Computed values

chromium vanadium oxide CrVO3 in #1
functional: r2SCAN+U
E_f: -2.44 eV per atom

YRuIrGe2 in I-4m2
functional: r2SCAN
Drude plasma energy ħΩ_p: 4.78 eV
rms Fermi velocity ⟨v_F²⟩^(1/2): 6.83 ×10⁵ m/s
ρ·λ: 14.9 ×10⁻¹⁶ Ω m²
ħω_p,min: 3.96 eV
maximum plasma energy ħω_p: 6.10 eV
ρλ along the most favorable axis: 9.28 ×10⁻¹⁶ Ω m²

cesium thallium copper bromide CsTl2CuBr5 in #140
functional: r2SCAN+rVV10
density of states at the Fermi level with spin-orbit coupling: 0.41 per eV per atom

thallium uranium tin telluride Tl2U2SnTe6 in #12
functional: r2SCAN+rVV10
magnetic polarization J: 0.11 T
P(EF): 100 %

intermetallic ThRu2 in #227
functional: r2SCAN
small-sphere absorption in water over the 400–700 nm range: 10 μm²/μm³
small-sphere absorption in water over the 700–1350 nm range: 2.9 μm²/μm³

calcium zirconium selenide CaZrSe3 in #194
functional: r2SCAN+rVV10
zirconium 4d occupation number per atom: 2.8
selenium 4p occupation number per atom: 4.8
occupied Se 4p band centre relative to EF: -2.71 eV

strontium nickel arsenide Sr3Ni2As4 in #12
functional: r2SCAN
nickel 3d occupation number per atom: 9.0
occupied Ni 3d band centre relative to EF: -1.65 eV
arsenic 4s occupation number per atom: 1.7
occupied As 4s band centre relative to EF: -11.22 eV
arsenic 4p occupation number per atom: 4.1
occupied As 4p band centre relative to EF: -3.31 eV

calcium nickel carbide Ca3NiC4 in #12
functional: r2SCAN
E_f: -0.20 eV per atom